According to PET-MAD-S 1.6 (machine-learned potential), tetragonal ordered Ga0.75Al0.25Sb (P-4m2, no. 115) has a shear modulus (VRH average) of 27.53 GPa, a modulus of elasticity (Hill average) of 69.63 GPa, a C11 of 91.44 GPa, a C12 of 19.14 GPa, a C13 of 37.22 GPa and a C33 of 74.01 GPa.

At the PET-MAD-S 1.6 (machine-learned potential) level, tetragonal Ti3Nb2Al11 (P4mm, no. 99) shows a shear modulus (VRH average) of 68.37 GPa, a modulus of elasticity (Hill average) of 169.5 GPa, a C11 of 166.0 GPa, a C12 of 90.95 GPa, a C13 of 70.14 GPa and a C33 of 181.5 GPa.

At the PBE level, cubic Mg4Al6O12S (I-43m, no. 217) shows a shear modulus (VRH average) of 42.18 GPa, a modulus of elasticity (Hill average) of 111.0 GPa, a C11 of 142.1 GPa, a C12 of 80.01 GPa and a C44 of 51.82 GPa.

At the PET-OMat-S (machine-learned potential) level, K2AgCoF6 (Fm-3m) shows a shear modulus (VRH average) of 14.22 GPa, a modulus of elasticity (Hill average) of 38.95 GPa, a C11 of 84.72 GPa, a C12 of 32.02 GPa, a C44 of 9.17 GPa and a Poisson's ratio (Voigt–Reuss–Hill average) of 0.369.